V_O near the a-Al2O3/a-InGaZnO4 interface, layer: amorphous Al2O3, distance from interface 2: 0.4 Å, bonded atoms: 2 Al + 2 In | HISS (remark: one site in one model; includes a wider rearrangement of the stack; not converged with the cell's size; an unsure charge correction; a lower structure may be missing; the same calculation in HSE06 missed its lab check) | U_eff (q = +1) -1.65 eV
clean Mo(110), ordered monolayer of the alkyne C12H5F17 (R-C≡CH → RCC* + ½ H2, R = 1H,1H,2H,2H-perfluorodecyl), 3.58 molecules/nm², 1 per cell | BEEF-vdW on rev-vdW-DF2 geometries (remark: this kind of calculation missed its lab check; such changes were mostly too negative) | coating-induced work function change 0.81 eV
Si3H8(ads) → SiH3SiHSiH3(ads) + H(ads) on Si-terminated tetragonal MoSi2(112) | rev-vdW-DF2 | dTS(Si-H), breaking bond 1.67 Å | abs(ν_imag) at the TS, rigid slab 193 cm⁻¹ | Bader charge on the adsorbate in the transition state (net) -0.18 e | zero-point vibrational energy correction to the forward reaction barrier -0.06 eV
the gas-phase ligand exchange SiH(CH3)3 + SiH2Cl2 → SiHCl(CH3)2 + SiH2ClCH3 | r2SCAN-D4//ωB97X-D3(BJ) (remark: not checked against measurements) | H(products) − H(reactants) at 298 K -20.5 kJ mol⁻¹
non-crystalline Al2O3 with 7.2 surface OH groups per square nanometer, full inhibitor layer of N,N-dimethylaniline (bound by PhNMe2 → PhNMe2*), 1.11 nm² surface unit cell, packing density 0.9 molecules/nm² | transition-state theory on rev-vdW-DF2//r2SCAN+rVV10 (remark: r2SCAN+rVV10 missed its lab check on layers' densities and losses; another form might fill its gaps; one patch of a glass that a learned potential made; the slab has a lower form; this layer may not form) | decadic logarithm of the molecular desorption rate constant in s⁻¹ at 150 °C 6.0 | decadic logarithm of the molecular desorption rate constant in s⁻¹ at 250 °C 8.6 | decadic logarithm of the molecular desorption rate constant in s⁻¹ at 350 °C 10.3 | decadic logarithm of the molecular desorption rate constant in s⁻¹ at 450 °C 11.5
amorphous 1:3:2 indium-gallium-zinc oxide, O atom (bonded to 1 Ga and 2 Zn at 1.81 to 1.92 Å), pristine, quenched model 7 | r2SCAN with semicore states (remark: such values missed their lab check; a learned potential made the glass) | C_Q (e²qQ/h) of ¹⁷O 5.74 MHz
AlN(10-10) with full NH2 coverage of the surface Al sites and full H coverage of the surface N sites (one per site), reaction N-H* + AlMe3 → N-AlMe2* + CH4 (first ligand exchange), in-plane supercell area 0.93 nm² | transition-state theory on HSE06-D3(BJ)//r2SCAN+rVV10 (remark: r2SCAN+rVV10 missed its lab check on barriers; a higher saddle may lie on the way; other bonds change too) | log10 of the rate coefficient in s⁻¹ for crossing the barrier out of the adsorbed state at 100 °C -1.7 | log10 of the rate coefficient in s⁻¹ for crossing the barrier out of the adsorbed state at 200 °C 1.2 | log10 of the rate coefficient in s⁻¹ for crossing the barrier out of the adsorbed state at 300 °C 3.1 | log10 of the rate coefficient in s⁻¹ for crossing the barrier out of the adsorbed state at 400 °C 4.5
monoclinic HfO2, Fe-on-Hf substitution (FeHf), lowest-energy configuration for each charge state | DD-r2SCAN (remark: not checked against measurements) | relaxation volume in charge state -2 with the Fermi level at the valence band maximum 4.5 Å3 | relaxation volume for q = -2, EF at the CBM 2.0 Å3
non-crystalline In-Ga oxide of metal composition In:Ga = 3:1, O atom (bonded to 1 In and 2 Ga; 2.84 Å from the defect) at an O vacancy holding one H (charge -1; as H on metal; the missing O was bonded to 3 In and 1 Ga; nearest metals Ga at 1.3 Å, In at 1.7 Å, In at 2.6 Å, In at 2.6 Å and In at 3.7 Å) | HSE06 on r2SCAN geometries (remark: such values missed their lab check; a learned potential made the glass; metals trap two of the electrons, and in HSE06 such forms are almost never as stable as charge +1) | C_Q (e²qQ/h) of ¹⁷O 5.88 MHz
amorphous 2:3:1 indium-gallium-zinc oxide, O atom (bonded to 3 In and 1 Zn; 2.88 Å from the defect) at an O vacancy holding two H (charge 0; as two H on metals; the missing O was bonded to 1 In and 2 Ga; nearest metals Ga at 1.8 Å, In at 2.1 Å, Ga at 2.5 Å, Zn at 3.3 Å and Ga at 3.4 Å) | r2SCAN meta-GGA (remark: such values missed their lab check; a learned potential made the glass) | C_Q (e²qQ/h) of ¹⁷O 1.69 MHz | η (EFG) 0.40
sphalerite-structure GaN:(Ca,Ti) with 12.5 at.% Ca and 12.5 at.% Ti relative to all cations, relaxed lattice parameters and positions (zero stress), one Ga36Ca6Ti6N48 SQS, no configurational averaging | HSE06 on r2SCAN+rVV10 geometries (remark: not checked against measurements) | valence-band-edge shift from the wurtzite phase, referenced to the anions -0.15 eV | conduction-band offset relative to the wurtzite phase, aligned at the anions 0.09 eV
wurtzite Al0.67Sc0.33N alloyed with La at 8.33% of the cation sites, (0001) thin film under +2% biaxial strain, one quasirandom Al28Sc16La4N48 supercell | r2SCAN+rVV10 (remark: not checked against measurements) | ε⊥^S (static, E ⊥ c) 11.50 | ε∥(0) for E ∥ c at fixed strain 16.60
amorphous Si3N4 with 4.3 NH2 and 4.3 NH per nm², reaction N-[C3H7Cl2Si]* + Hf(NMe2)4 → N-Hf(NMe2)3* + [C3H7Cl2Si]NMe2 (Hf(NMe2)4 = tetrakis(dimethylamido)hafnium) at a full inhibitor layer of trichloro(propyl)silane (bound by Si(nPr)Cl3 + H* → SiC3H7Cl2* + HCl; 2.6 per nm²), 1.16 nm² cell, gas at 10 Pa | transition-state theory on r2SCAN+rVV10 (remark: not checked against measurements; from a constrained structure, not a true saddle; its edge-sharing tetrahedra may be unusually reactive; one patch of a glass that a learned potential made; the slab has a lower form; with estimated vibrations) | log₁₀ of the Arrhenius prefactor for the surface reaction starting from the adsorbed state, in s⁻¹, at 250 °C 8.6 | log10 of the rate constant from the adsorbed state in s⁻¹ at 250 °C -45.5
Ni(CH2CHCH2)Cp adsorbed on Si-terminated NiSi2(111) | rev-vdW-DF2 (remark: this method missed its lab check on binding energies) | Gibbs free energy change on adsorption (harmonic) at 200 °C and 10 Pa -0.30 eV | Gibbs free energy change on adsorption (harmonic) at 300 °C and 10 Pa -0.01 eV | Gibbs free energy change on adsorption (harmonic) at 400 °C and 10 Pa 0.27 eV
HfO2 (Pca2₁) doped with Zr at 25% of the cation sublattice, stress-free boundary conditions, one quasirandom Hf24Zr8O64 simulation cell, whole-cell polarization switching that swaps polar and spacer layers | DFT-LDA (remark: not checked against measurements) | energy of the switched state relative to the initial state, with the dopant sites unchanged 0.1 meV per formula unit | Psp (half the switching charge along c) 56.8 μC/cm²
C DB backed by three Si atoms near the 4H-SiC(1-100)/SiO2 interface, 0.2 Å into the 4H-SiC from interface 1, total charge 0, reaction: C• + H2 → C-H + H | HISS + transition-state theory with a kT/h prefactor (remark: one path at one site in one model; the same calculation in HSE06 missed its lab check) | log10 of the ZPE-corrected forward rate constant in s⁻¹ at 125 °C 6.6 | log10 of the ZPE-corrected forward rate constant in s⁻¹ at 400 °C 9.4 | log10 of the ZPE-corrected reverse rate constant in s⁻¹ at 125 °C 6.3 | log10 of the ZPE-corrected reverse rate constant in s⁻¹ at 400 °C 9.2
a bilayer of MoSSe (Se-Mo-S from the bottom) on MoSe2 in AbA AcA stacking, sites lettered from the bottom, anions in capitals, strained to a common lattice | optB86b-vdW (remark: not checked against measurements; sensitive to the choice of valence shells) | total energy referenced to the AbA BaB-stacked structure 72.00 meV per unit cell | spacing of the atomic planes bounding the van der Waals gap 3.766 Å
β-phase ZrF4(100), reaction ZrCl2* + F* + SiCl4(g) → ZrCl3* + SiFCl3(g) at a top Zr atom (originally bonded to 6 F), 1.54 nm² slab cell | RPBE//r2SCAN+rVV10 (remark: not checked against measurements; a state may be metastable) | ΔE of ligand uptake 0.33 eV
non-crystalline Ga-Zn oxide of metal composition Ga:Zn = 1:1, Ga atom (with a share of the trapped electrons; neighbours O at 1.83, 1.87 and 1.96 Å; nearest metal Ga at 2.48 Å; 2.41 Å from the defect) at an O vacancy holding one H (charge -1; as H on metal; the missing O was bonded to 2 Ga and 1 Zn; nearest metals Ga at 1.9 Å, Zn at 1.9 Å, Ga at 2.4 Å, Zn at 3.2 Å and Ga at 3.3 Å) | r2SCAN ΔSCF (remark: not checked against measurements; a learned potential made the glass; metals trap two of the electrons, and in HSE06 such forms are almost never as stable as charge +1; without the cell's charged background, about 0.2 eV higher per unit of positive charge) | Ga 2p core-level binding energy shift relative to the Ga average in the defect-free film -0.65 eV
non-crystalline Y2Si2O7, reaction Si-O + H2O → Si-OH + H-O of one molecule with one Si-O bond, at one 1.57 Å bond picked for a low transition state, with the attacked Si bonded to 4 O, and the leaving O to 1 Si and 1 Y at an angle of 139° to the bond, before the molecule comes | r2SCAN+rVV10 (remark: a learned potential made the glass) | net Bader charge of the silicon atom under attack 3.22 e | Bader effective charge of the departing O atom -1.56 e
zinc-blende SiGe, germanium–silicon divacancy (VGe–VSi), an ordered alloy, charge -2, spin 1, about Cs symmetry, nucleus: Si with 3 Ge at 2.47 to 2.62 Å and 2 Si at 2.77 to 2.79 Å, 4.33 Å from the atom with the most spin | DD-PBE0 on HSE06 geometries | Voronoi spin population of the atom 0.030 electrons
nitrogen-on-oxygen substitutional defect in Ga2O3 (amorphous), Ga–O bond distances of 1.82, 1.84 and 1.89 Å at this oxygen site before the defect is introduced | HSE06 hybrid DFT (remark: a learned potential made the glass; not checked against measurements, and a related check on crystals missed; the RPA puts such levels lower in energy; one site in one model) | (1+/1-) CTL below the CBM 1.21 eV
non-polar orthorhombic (Pbcn) Hf0.5Zr0.5O2 with Al on 12.5% of the cation sites and Nb on 12.5% of the cation sites, stress-free, one quasi-random Hf12Zr12Al4Nb4O64 cell | r2SCAN meta-GGA (remark: not checked against measurements) | relative energy (polar Pca2_1 phase = 0) -12.8 meV per formula unit
SiC (F-43m), substitutional C on the Si sublattice at an anti-phase boundary on (110), after in-plane rigid-body translation from the ideal configuration, in the 0 charge state | HSE06 on r2SCAN geometries (remark: not checked against measurements; the reference site may not be converged) | segregation energy at the site closest to the fault plane (negative = bound) -1.705 eV
*SiH3OCH3 → *CH3O + *SiH3 on the Si-terminated (10-12) facet of TaSi2 | rev-vdW-DF2 (remark: not checked against measurements) | energy change of the surface reaction, each species adsorbed on its own -0.39 eV
La_i in amorphous SiO2, ensemble mean over amorphous models, lowest-energy site in each | HSE06 on r2SCAN geometries (remark: not checked against measurements; a learned potential made the glass) | (3+/1+) CTL above the VBM 3.30 eV | (1+/0) CTL above the VBM 5.66 eV
gas-phase reaction Si2Cl6 → SiCl4 + SiCl2 | CCSD(T)//PBE0-D3(BJ) (remark: the same calculation in ωB97M-V missed its lab check on main-group barriers) | ΔH‡_298 (single step) 199.7 kJ mol⁻¹
MoC (P-6m2), Co migration by the vacancy mechanism, on C's site, paired with a vacancy of C | RPBE on r2SCAN geometries (remark: not checked against measurements; activation energies built on it missed their lab check) | diffusion barrier along [110] 2.25 eV | upper bound on Em for in-plane migration in (001) 2.34 eV | upper bound on the 3D migration barrier 3.71 eV | maximum saddle-point energy of the dopant-moving jumps, with the lowest dopant–vacancy pair as zero 2.25 eV
ZrCu4Ag (F-43m), r2SCAN-relaxed structure | r2SCAN + Boltzmann transport with a constant mean free path (remark: this method missed its lab check; the mean Hall coefficient's sign depends on the scattering that is assumed) | normal Hall coefficient at 295 K (low field, negative for n-type conduction) 0.720 ×10⁻¹⁰ m³/C
scission of surface-bound CFCO into surface-bound CF and CO on Ru(0001) | r2SCAN+rVV10//rev-vdW-DF2 (remark: the same calculation in rev-vdW-DF2 missed its lab check) | forward barrier Ea,fwd, referenced to the adsorbed reactant 0.30 eV
shorted ferroelectric capacitor with P4mm PbTiO3(001) meeting the terminal Ru plane of RuAl(001) at both interfaces, film: 17 cation layers, termination: TiO2, electrodes: RuAl (CsCl prototype) strained to the film, model: abrupt single-domain | PBEsol with a finer k-mesh on r2SCAN+rVV10 geometries (remark: the same calculation in r2SCAN+rVV10 missed its lab check; the electrode is strained by up to 8.0%; carriers spilled into the film in r2SCAN+rVV10, so barriers and fields reflect a pinned band edge, not the interface; includes any change in the interface's bonding) | change in electron Schottky barrier height on polarization reversal (P away from minus toward the electrode) 0.68 eV
clean Cu(111), ordered monolayer of the carboxylic acid C13H23F3O2 (R-COOH → RCOO* + ½ H2, R = 12,12,12-trifluorododecyl), 3.64 molecules/nm², 1 per cell | BEEF-vdW on rev-vdW-DF2 geometries (remark: not checked against measurements) | ΔE_rxn per molecule (vs uncoated surface + gas, negative if favourable) -1.22 eV | work function of the bare surface 4.99 eV